Simulation summary

Compound  Symmetry  Functional  Remark  Formation energy [eV/atom]  observed
CsHSe  I4mm, tetragonal  r2SCAN+rVV10  -  -0.8  CsHSe (Pm-3m): formation enthalpy = -36.7 kcal/mol, or -0.53 eV/atom (298 K)
Tl2CdPbBr6  R3  BLYP  -  -1.1  -
PbNi₅  Cmmm, orthorhombic  DFT (PBEsol)  -  0.1  -
LaAcK₂Te₄  P2/m, monoclinic  HSE06 hybrid DFT  doubtful: it includes the strain energy of another functional's geometry  -1.7  -
Al3N2Sb  P3m1  DFT (PBEsol)  -  -0.8  -
Hg₄CdSeS₂Te₂  Cm, monoclinic  HSE06 hybrid DFT  -  -0.3  -
PtIrNb₆  Pm-3, cubic  vdW-DF2  doubtful: it includes the strain energy of another functional's geometry  -0.3  -
NaClF2  P63/mmc  DFT-LDA  -  -2.1  -